Simulation summary

r2SCAN+U shifted to the HSE06 gap run on Na5MnZr2F15 [Cmcm] finished: zero-frequency electronic refractive index = 1.45, optical dielectric constant = 2.12, real part of the complex refractive index at 589 nm = 1.46, long-wavelength birefringence = 0.009, birefringence at 589 nm = 0.009, Vd = 77
DFT (r2SCAN) run on MgZn6Ga6 [P6/mmm] finished: lightness (L*) = 95, colour parameter a* = 0.00, colour coordinate b* = 0.00, chroma (C*ab) = 0.00
r2SCAN+rVV10 run on Ba4TeI4 [C2/m] finished: volume = 45 Å^3/atom
r2SCAN+rVV10 run on TaP2NCl12 [C2/c] finished: shortest P–N bond length = 1.55 angstrom, shortest P–Cl bond length = 1.96 angstrom, shortest Ta–Cl bond length = 2.35 angstrom